1. InGaZnO4 (R3m) with [W_In] = 7.7×10²⁰ cm⁻³ (6.25% of all In sites), crystal with Ga and Zn in separate layers, periodic array of neutral dopants, at the undoped r2SCAN lattice, site symmetry 3m, no spin-orbit coupling: DFT (r2SCAN) (remark: the same calculation in HSE06 missed its lab check; dopant states pin the Fermi level, so the carrier count is an estimate) calculated change in Eg with doping (host-like valence edge to host-like conduction edge) 0.008 eV
2. Mo-substituted beta-Ga2O3 (C2/m, Ga-site fraction 2.5%, dopant concentration 9.5×10²⁰ cm⁻³), periodic neutral impurity centers, 6 O in the first coordination shell, pristine r2SCAN lattice vectors, non-SOC calculation: DFT (r2SCAN) (remark: not checked against measurements; other states lie between the host-like edges) calculated change in Eg with doping (host-like valence edge to host-like conduction edge) 0.101 eV
3. P-doped SnO2 (P42/mnm, 4.17% of Sn sites substituted, 1.1×10²¹ cm⁻³), without spin-orbit coupling, periodic arrangement of neutral dopant atoms, undoped bulk r2SCAN cell dimensions: DFT (r2SCAN) (remark: the same calculation in HSE06 missed its lab check) calculated change in Eg with doping (host-like valence edge to host-like conduction edge) -0.332 eV
4. In2O3 (Ia-3) doped with germanium to 9.5×10²⁰ cm⁻³ (3.12% of the indium sites), ordered array of neutral impurities, 6 nearest-neighbor O, pure host's r2SCAN lattice, local symmetry -3, spin-orbit coupling neglected: HSE06 on r2SCAN geometries (remark: this method missed its lab check; another form is close in energy, and other methods may prefer it) calculated change in Eg with doping (host-like valence edge to host-like conduction edge) -0.188 eV
5. 2H-phase MoS2 (P63/mmc) with 2% Nb-for-Mo substitution (dopant concentration 3.7×10²⁰ cm⁻³), layered bulk, periodic dopants (q = 0), undoped r2SCAN+rVV10 cell, w/o SOC: r2SCAN on r2SCAN+rVV10 geometries (remark: the same calculation in HSE06 missed its lab check) calculated change in Eg with doping (host-like valence edge to host-like conduction edge) -0.024 eV
6. Be-doped GaAs (F-43m, 8.1×10²⁰ cm⁻³, 3.7% of Ga sites substituted), without spin-orbit coupling, periodic arrangement of neutral dopant atoms, undoped bulk r2SCAN cell dimensions: TASK on r2SCAN geometries (remark: the same calculation in HSE06 missed its lab check) calculated change in Eg with doping (host-like valence edge to host-like conduction edge) 0.023 eV
7. Si3Ge (P-4m2) with Te on 2.08% of the Si sites (7.5×10²⁰ cm⁻³), ordered alloy, periodic array of neutral dopants, site beside 2 Si and 2 Ge, at the undoped r2SCAN lattice, site symmetry mm2, no spin-orbit coupling: LAK on r2SCAN geometries (remark: the same calculation in HSE06 missed its lab check; another form is close in energy, and other methods may prefer it) calculated change in Eg with doping (host-like valence edge to host-like conduction edge) -0.016 eV
8. Si3Ge (P-4m2) with a substitutional B concentration of 1.9×10²⁰/cm³ (1.56% of Ge lattice sites), neutral dopants arranged periodically in an ordered alloy, fixed undoped r2SCAN cell, without spin-orbit interaction: LAK on r2SCAN geometries (remark: the same calculation in HSE06 missed its lab check) calculated change in Eg with doping (host-like valence edge to host-like conduction edge) -0.001 eV
9. SnO2:Ti (P42/mnm, 3.12% of Sn sites, [Ti] = 8.6×10²⁰ cm⁻³), without spin-orbit coupling, periodic arrangement of neutral dopant atoms, undoped bulk r2SCAN cell dimensions: TASK on r2SCAN geometries (remark: the same calculation in HSE06 missed its lab check) calculated change in Eg with doping (host-like valence edge to host-like conduction edge) 0.079 eV
10. 2H-phase MoSe2 (P63/mmc) with 1.56% As-for-Se substitution (dopant concentration 5.0×10²⁰ cm⁻³), layered bulk, periodic dopants (q = 0), undoped r2SCAN+rVV10 cell, w/o SOC: r2SCAN on r2SCAN+rVV10 geometries (remark: the same calculation in HSE06 missed its lab check) calculated change in Eg with doping (host-like valence edge to host-like conduction edge) -0.037 eV
11. ZnO (P63mc) with Mg on 6.25% of the Zn sites (2.6×10²¹ cm⁻³), periodic array of neutral dopants, at the undoped r2SCAN lattice, no spin-orbit coupling: TASK on r2SCAN geometries (remark: the same calculation in HSE06 missed its lab check) calculated change in Eg with doping (host-like valence edge to host-like conduction edge) 0.163 eV
12. diamond-structure Si (Fd-3m) in which C replaces 0.463% of the atoms (N_C = 2.3×10²⁰ cm⁻³), without spin-orbit coupling, periodic arrangement of neutral dopant atoms, undoped bulk r2SCAN cell dimensions: LAK on r2SCAN geometries (remark: the same calculation in HSE06 missed its lab check) calculated change in Eg with doping (host-like valence edge to host-like conduction edge) 0.002 eV
13. InGaZnO4 (R3m) with [Hf_In] = 7.7×10²⁰ cm⁻³ (6.25% of all In sites), crystal with Ga and Zn in separate layers, periodic array of neutral dopants, at the undoped r2SCAN lattice, site symmetry 3m, no spin-orbit coupling: LAK on r2SCAN geometries (remark: the same calculation in HSE06 missed its lab check; another form is close in energy, and other methods may prefer it) calculated change in Eg with doping (host-like valence edge to host-like conduction edge) 0.024 eV
14. Si3Ge (P-4m2) at a substitutional Al doping level of 1.5×10²¹/cm³ (12.5% of Ge positions), neutral dopants arranged periodically in an ordered alloy, fixed undoped r2SCAN cell, without spin-orbit interaction: TASK on r2SCAN geometries (remark: the same calculation in HSE06 missed its lab check) calculated change in Eg with doping (host-like valence edge to host-like conduction edge) -0.053 eV
15. 2H-MoS2 (P63/mmc) with 12.5% of the Mo atoms replaced by Re (2.3×10²¹ cm⁻³), layered bulk, periodic dopants (q = 0), undoped r2SCAN+rVV10 cell, w/o SOC: r2SCAN on r2SCAN+rVV10 geometries (remark: the same calculation in HSE06 missed its lab check) calculated change in Eg with doping (host-like valence edge to host-like conduction edge) -0.022 eV
16. S-doped InGaZnO4 (R3m, 6.25% of O sites substituted, 3.1×10²¹ cm⁻³), crystal with Ga and Zn in separate layers, periodic array of neutral dopants, site beside 1 Ga and 3 Zn, at the undoped r2SCAN lattice, site symmetry 3m, no spin-orbit coupling: DFT (r2SCAN) (remark: the same calculation in HSE06 missed its lab check; another form is close in energy, and other methods may prefer it) calculated change in Eg with doping (host-like valence edge to host-like conduction edge) -0.220 eV
17. S-doped InP (F-43m, 6.1×10²⁰ cm⁻³, 3.12% of P sites substituted), neutral dopants in a periodic supercell, lattice constants fixed at the undoped r2SCAN+rVV10 values, without SOC: LAK on r2SCAN geometries (remark: the same calculation in HSE06 missed its lab check) calculated change in Eg with doping (host-like valence edge to host-like conduction edge) -0.064 eV
18. Bi-doped SiGe (F-43m, 8.7×10²⁰ cm⁻³, 3.7% of Si sites substituted), neutral dopants arranged periodically in an ordered alloy, fixed undoped r2SCAN cell, without spin-orbit interaction: TASK on r2SCAN geometries (remark: the same calculation in HSE06 missed its lab check) calculated change in Eg with doping (host-like valence edge to host-like conduction edge) -0.084 eV
19. B-doped SiGe (F-43m, 8.7×10²⁰ cm⁻³, 3.7% of Si sites substituted), neutral dopants arranged periodically in an ordered alloy, fixed undoped r2SCAN cell, without spin-orbit interaction: TASK on r2SCAN geometries (remark: the same calculation in HSE06 missed its lab check) calculated change in Eg with doping (host-like valence edge to host-like conduction edge) -0.022 eV
20. cubic In2O3 (Ia-3) doped with 1.9×10²¹ cm⁻³ H (4.17% of the O sites), without spin-orbit coupling, periodic arrangement of neutral dopant atoms, undoped bulk r2SCAN cell dimensions: DFT (r2SCAN) (remark: the same calculation in HSE06 missed its lab check) calculated change in Eg with doping (host-like valence edge to host-like conduction edge) 0.495 eV
21. Sb-doped Si (Fd-3m, 3.12 at.% substitutional Sb, 1.5×10²¹ cm⁻³), without spin-orbit coupling, periodic arrangement of neutral dopant atoms, undoped bulk r2SCAN cell dimensions: HSE06 on r2SCAN geometries (remark: this method missed its lab check) calculated change in Eg with doping (host-like valence edge to host-like conduction edge) -0.075 eV
22. In2O3 (Ia-3) doped with thallium to 9.5×10²⁰ cm⁻³ (3.12% of the indium sites), ordered array of neutral impurities, 6 nearest-neighbor O, pure host's r2SCAN lattice, local symmetry 2, spin-orbit coupling neglected: HSE06 on r2SCAN geometries (remark: this method missed its lab check; another form is close in energy, and other methods may prefer it; other states lie between the host-like edges) calculated change in Eg with doping (host-like valence edge to host-like conduction edge) -0.078 eV
23. 2H-phase WS2 (P63/mmc) with 4.17% Nb-for-W substitution (dopant concentration 7.7×10²⁰ cm⁻³), layered bulk, periodic dopants (q = 0), undoped r2SCAN+rVV10 cell, w/o SOC: r2SCAN on r2SCAN+rVV10 geometries (remark: the same calculation in HSE06 missed its lab check) calculated change in Eg with doping (host-like valence edge to host-like conduction edge) -0.045 eV
24. Si3Ge (P-4m2) with In on 12.5% of the Ge sites (1.5×10²¹ cm⁻³), ordered alloy, periodic array of neutral dopants, at the undoped r2SCAN lattice, no spin-orbit coupling: LAK on r2SCAN geometries (remark: the same calculation in HSE06 missed its lab check) calculated change in Eg with doping (host-like valence edge to host-like conduction edge) -0.198 eV